First-principles data

Compound; Symmetry; Case; Functional; Remark; Result
BaS3O9; P21; holes; r2SCAN + spin-orbit coupling; The holes are so heavy that they may hop rather than move in bands, which the calculation assumes; "Seebeck coefficient at 600 K (doping 1e+18 per cm³) 798 μV/K; Seebeck coefficient at 600 K (doping 1e+19 per cm³) 599 μV/K; Seebeck coefficient at 600 K (doping 1e+20 per cm³) 400 μV/K; Seebeck coefficient at 600 K (doping 1e+21 per cm³) 194 μV/K"
MgCN2; R-3m; CB electrons; HSE06 + spin-orbit coupling; -; "Seebeck coefficient at 600 K (doping 1e+18 per cm³) -675 μV/K; Seebeck coefficient at 600 K (doping 1e+19 per cm³) -477 μV/K; Seebeck coefficient at 600 K (doping 1e+20 per cm³) -282 μV/K; Seebeck coefficient at 600 K (doping 1e+21 per cm³) -112 μV/K"
ZnHg4Te5; R3m; hole transport; r2SCAN + spin-orbit coupling; The undoped crystal's own electrons and holes change the coefficient by 10 μV/K or more up to 10¹⁹ per cm³ at 300 K, up to 10¹⁹ at 600 K and up to 10²⁰ at 900 K, and the second set's often at heavier doping and lower temperature too. Those values, of which some even have their sign reversed, hang on the overlap, and on giving electrons and holes the same relaxation time. r2SCAN can close a real gap; "Seebeck coefficient at 600 K (doping 1e+18 per cm³) -53 μV/K; Seebeck coefficient at 600 K (doping 1e+19 per cm³) 41 μV/K; Seebeck coefficient at 600 K (doping 1e+20 per cm³) 128 μV/K; Seebeck coefficient at 600 K (doping 1e+21 per cm³) 51 μV/K"
BiBa4SbO; I4mm; CB electrons; HSE06 + spin-orbit coupling; -; "Seebeck coefficient at 600 K (doping 1e+18 per cm³) -420 μV/K; Seebeck coefficient at 600 K (doping 1e+19 per cm³) -231 μV/K; Seebeck coefficient at 600 K (doping 1e+20 per cm³) -94 μV/K"
LaNbO6Te; P-1; CB electrons; r2SCAN + spin-orbit coupling; The electrons are so heavy that they may hop rather than move in bands, which the calculation assumes; "Seebeck coefficient at 600 K (doping 1e+18 per cm³) -766 μV/K; Seebeck coefficient at 600 K (doping 1e+19 per cm³) -568 μV/K; Seebeck coefficient at 600 K (doping 1e+20 per cm³) -370 μV/K; Seebeck coefficient at 600 K (doping 1e+21 per cm³) -170 μV/K"
CdMgS2; P-4m2; hole transport; r2SCAN + spin-orbit coupling; -; "Seebeck coefficient at 600 K (doping 1e+18 per cm³) 728 μV/K; Seebeck coefficient at 600 K (doping 1e+19 per cm³) 530 μV/K; Seebeck coefficient at 600 K (doping 1e+20 per cm³) 336 μV/K; Seebeck coefficient at 600 K (doping 1e+21 per cm³) 166 μV/K"
La(CN2)F; Cmcm; electrons; HSE06 + spin-orbit coupling; -; "Seebeck coefficient at 600 K (doping 1e+18 per cm³) -549 μV/K; Seebeck coefficient at 600 K (doping 1e+19 per cm³) -352 μV/K; Seebeck coefficient at 600 K (doping 1e+20 per cm³) -169 μV/K; Seebeck coefficient at 600 K (doping 1e+21 per cm³) -47 μV/K"
LuNaS2; R-3m; CB electrons; r2SCAN + spin-orbit coupling; -; "Seebeck coefficient at 600 K (doping 1e+18 per cm³) -626 μV/K; Seebeck coefficient at 600 K (doping 1e+19 per cm³) -429 μV/K; Seebeck coefficient at 600 K (doping 1e+20 per cm³) -236 μV/K; Seebeck coefficient at 600 K (doping 1e+21 per cm³) -84 μV/K"
α-SrCN2; -; CB electrons; r2SCAN + spin-orbit coupling; -; "Seebeck coefficient at 600 K (doping 1e+18 per cm³) -533 μV/K; Seebeck coefficient at 600 K (doping 1e+19 per cm³) -336 μV/K; Seebeck coefficient at 600 K (doping 1e+20 per cm³) -153 μV/K; Seebeck coefficient at 600 K (doping 1e+21 per cm³) -40 μV/K"
CdCu2O4; I41/a; CB electrons; HSE06 + spin-orbit coupling; -; "Seebeck coefficient at 600 K (doping 1e+18 per cm³) -655 μV/K; Seebeck coefficient at 600 K (doping 1e+19 per cm³) -457 μV/K; Seebeck coefficient at 600 K (doping 1e+20 per cm³) -262 μV/K; Seebeck coefficient at 600 K (doping 1e+21 per cm³) -94 μV/K"
LaTiSbO6; P312; electrons; HSE06 + spin-orbit coupling; -; "Seebeck coefficient at 600 K (doping 1e+18 per cm³) -602 μV/K; Seebeck coefficient at 600 K (doping 1e+19 per cm³) -405 μV/K; Seebeck coefficient at 600 K (doping 1e+20 per cm³) -216 μV/K; Seebeck coefficient at 600 K (doping 1e+21 per cm³) -73 μV/K"
Bi2Te3; Fmm2; electrons; HSE06 + spin-orbit coupling; -; "Seebeck coefficient at 600 K (doping 1e+18 per cm³) -94 μV/K; Seebeck coefficient at 600 K (doping 1e+19 per cm³) -152 μV/K; Seebeck coefficient at 600 K (doping 1e+20 per cm³) -83 μV/K"